First-principles data

When CaPbTe2 (space group P4/mmm) is calculated with PBEsol, the lowest optical phonon at the zone centre (negative if imaginary) is 35.11 cm⁻¹.
When ZnIn2GeO6 (space group R3, rhombohedral) is calculated with LDA, the volume is 11 Å³ per atom.
When Co2Pt2Cu3 (space group I4mm, tetragonal) is calculated with HSE06, the density of states within about 0.2 eV of the Fermi level is 0.289 states/eV per atom, the spin polarisation near the Fermi level is -18.68 % and the largest spin moment on one atom is 2.409 μB.
We ran PBEsol on Ba2SnOS3 (space group Immm, orthorhombic) (remark: doubtful) and found that its hole mass (harmonic mean over directions) is 0.680 m_e.
When scheelite-type calcium tungstate is calculated with HSE06, the calculated band gap is 5.6 eV.
We ran CHGNet 0.3.0 (machine-learned potential) on LaSmRh4Si4 (space group Cmmm, orthorhombic) and found that its volume is 17 Å³ per atom.
When SrMg6Al2 (space group P4/mmm, tetragonal) (biaxially strained by -0.75% in the (001) plane) is calculated with PET-OMAD-S (machine-learned potential), the volume is 24 Å³ per atom.
When Ta4ZnTlC2 (space group P-6m2, hexagonal) is calculated with r2SCAN, the volume is 15 Å³ per atom.
When Tm3PbB (space group Pm-3m, cubic) is calculated with PBEsol+U+SOC, the net magnetic moment is 1.1 μB per atom.
We ran HSE06 on Ba2Ca2Zn2AsPBi2 (space group Cm) (at 4.5 GPa) and found that its lattice constant a is 17.79 Å, its lattice constant b is 4.382 Å, its lattice constant c is 6.941 Å, its density is 6.197 g/cm³, its mean distance to the nearest neighbour is 2.813 Å and its shortest distance from Bi to its first shell of neighbours is 2.719 Å.
When SrCuMnGe2 (space group F222, orthorhombic) (I-4m2 ordering) is calculated with PBEsol+DMFT, the largest lasting moment of a d shell in the paramagnet is 3.125 μB and the largest instantaneous moment of a d shell is 3.358 μB.
We ran r2SCAN on MgCdZn2O4 (space group Pmm2) and found that its mean electron effective mass is 0.22 electron masses.
When C12H16CdN2S8 (space group C2/m, monoclinic) (biaxially strained by +0.8% in the (010) plane) is calculated with r²SCAN+rVV10 (remark: doubtful), the hole mass (harmonic mean over directions) is 3.078 m_e.
When Ti3Ru2Fe (space group P4/mmm, tetragonal) is calculated with WC, the density of states within about 0.2 eV of the Fermi level is 0.322 states/eV per atom.
We ran PBEsol on NiCo6Al (space group P4/mmm, tetragonal) and found that its formation energy is -0.1 eV per atom.
We ran HSE06+D3(BJ) on CH4N2Te (space group P21/c, monoclinic) and found that its calculated smallest direct gap is 4.228 eV, its shear modulus (Hill average) is 4.95 GPa, its Young's modulus (Hill average) is 13.06 GPa and its Poisson's ratio (Hill average) is 0.318.
We ran r²SCAN+rVV10 on Hf4TiTa (space group Amm2, orthorhombic) and found that its density of states within about 0.2 eV of the Fermi level is 1.579 states/eV per atom.
We ran HSE06 on Sb6SeTe8 (space group P3m1) and found that its calculated smallest direct gap is 0.359 eV.
We ran PET-OMat-S (machine-learned potential) on Sr2NiO3I (space group P4/nmm, tetragonal) and found that its lowest optical phonon at the zone centre (negative if imaginary) is 29.49 cm⁻¹.
When NiAg2CuSn4 (space group C2/m, monoclinic) is calculated with HISS, the calculated band gap is 0.0 eV.
When BaLaTi2O6 (space group P4/mmm) (at 10 GPa) is calculated with PBEsol, the volume is 12 Å³ per atom.
When In3Al4AsP6 (space group R3m, rhombohedral) is calculated with PET-OMAD-S (machine-learned potential), the formation energy is -0.4 eV per atom.
When MnPd2Al4 (space group R-3m, rhombohedral) is calculated with r²SCAN+rVV10 (remark: doubtful), the volume is 15 Å³ per atom.
When CePt4In (space group F-43m, cubic) (biaxially strained by +1% in the (001) plane) is calculated with OFR2, the density of states within about 0.2 eV of the Fermi level is 0.865 states/eV per atom.